hexagonal Ca$_3$AuIn$_3$Ge$_2$ in P-62m, hexagonal | PET-OMat-S (machine-learned potential) | ΔE$_f$ -0.59 eV atom⁻¹
triclinic Rb$_4$CuSi$_2$O$_7$ in P-1, triclinic, nitrogen-for-oxygen substitution (site 3 of 4), sublattice concentration 1/14 | PBEsol+DMFT | largest paramagnetic-state d-shell local moment at long times 0.826 μ_B | maximum instantaneous local moment of a d shell 0.927 μ_B
tetragonal LaPt$_3$Sn in P4mm, tetragonal, neutral native lanthanum interstitial, 30 atoms per supercell, pure elements as reference | r2SCAN | E$_f$ -0.82 eV
Br1 Cl5 Pt1 Tl2 in I4mm, #107, neutral platinum-site vacancy, supercell size: 36 atoms | r2SCAN | computed widest band gap in the vicinity of the Fermi level 1.516 eV | computed HOMO-LUMO energy gap ΔE$_{HL}$ 1.516 eV
cubic Mn$_3$Pt in Pm-3m, cubic, rhenium-for-manganese substitution, sublattice concentration 1/24 | PBEsol (remark: doubtful) | N(E) within ~0.4 eV of E$_F$ 0.780 states/eV per atom | spin polarisation of the electronic states near the Fermi level -13.37 % | maximum spin magnetic moment on a single atom 2.778 μ_B
Zr3Co2Ga4 in C2/m, (110) surface, 14.9 Å film | BEEF-vdW | work function 4.13 eV
tetragonal Hf$_2$Si in I4/mcm, tetragonal, copper-for-hafnium substitution, x_Cu = 25% | PBEsol | N(E) within ~0.4 eV of E$_F$ 0.662 states/eV per atom
(100)-oriented tetragonal MgMnSi surface in P4/nmm, tetragonal, 7.6 Å thin film | r2SCAN (remark: doubtful) | work function 4.15 eV
monoclinic GaSc$_2$Al$_2$N$_5$ in C2/m, monoclinic | PET-MAD-S 1.6+D3(BJ) (machine-learned potential) | mean atomic volume 9.6 Å³/atom
(110)-oriented monoclinic Rb$_2$IrO$_2$F$_4$ surface in C2/m, monoclinic, 20.7 Å thin film | r2SCAN | net spin moment 0.11 μB per atom
monoclinic Ag$_6$Sn$_5$ in C2/m, monoclinic, neutral tin monovacancy (4-fold site), Ag-rich environment, 33 atoms per supercell | PBEsol (remark: doubtful) | E$_f$ 0.74 eV
MgZnO2 in Pmc21 | r2SCAN | mean atomic volume 11.8 Å³/atom
(001)-oriented monoclinic Y$_4$CoPd surface in C2/c, monoclinic, 10.2 Å thin film | r2SCAN+rVV10 | specific surface energy 1.25 J/m^2
monoclinic Cd$_2$Zn$_3$Te$_5$ in Cm, monoclinic, gallium-for-cadmium substitution (site 2 of 2), sublattice concentration 1/6 | r2SCAN+D3(BJ) | net μ$_{spin}$ per cell 0.926 μ_B | maximum spin magnetic moment on a single atom 0.221 μ_B
(11-20)-oriented rhombohedral B$_2$PSb surface in R3m, rhombohedral, 3.5 Å thin film | rev-vdW-DF2 | computed direct band gap 1.302 eV
Mo2ReS4Se2 in Cm | r2SCAN+D3(BJ) | a-axis lattice constant 12.59 Å | lattice parameter b 3.238 Å | c-axis lattice parameter 9.667 Å | density 6.531 g/cc | average nearest-neighbor distance 2.414 Å | β angle of the conventional unit cell 121.0 deg